Calculated properties

LaTiSbO₆ (No. 188) (temperature: 300) was studied in Boltzmann equation in PET-MAD, on a structure that the potential relaxed and DFT didn't, where its share of the lattice thermal conductivity that is tunnelling between modes at 300 K by the Boltzmann equation in a learned potential equals 4.56 %, its share of the heat-carrying phonons' scattering that is by four-phonon collisions at 300 K by the Boltzmann equation in a learned potential equals 4.3 %, its free path beyond which half of the heat is carried at 300 K by the Boltzmann equation in a learned potential equals 31.1 nm, its lattice thermal conductivity along a at 300 K by the Boltzmann equation in a learned potential equals 6.15 W/(m K), its lattice thermal conductivity along b at 300 K by the Boltzmann equation in a learned potential equals 6.15 W/(m K) and its lattice thermal conductivity along c at 300 K by the Boltzmann equation in a learned potential equals 6.84 W/(m K). K4LiAlO4 (Pbca) (temperature: 300) was studied in Boltzmann equation in PET-MAD, on a structure that the potential relaxed and DFT didn't, where its share of the lattice thermal conductivity that is tunnelling between modes at 300 K by the Boltzmann equation in a learned potential equals 63.00 %, its share of the heat-carrying phonons' scattering that is by four-phonon collisions at 300 K by the Boltzmann equation in a learned potential equals 13.0 %, its free path beyond which half of the heat is carried at 300 K by the Boltzmann equation in a learned potential equals 6.4 nm, its lattice thermal conductivity along a at 300 K by the Boltzmann equation in a learned potential equals 0.75 W/(m K), its lattice thermal conductivity along b at 300 K by the Boltzmann equation in a learned potential equals 0.81 W/(m K) and its lattice thermal conductivity along c at 300 K by the Boltzmann equation in a learned potential equals 0.99 W/(m K).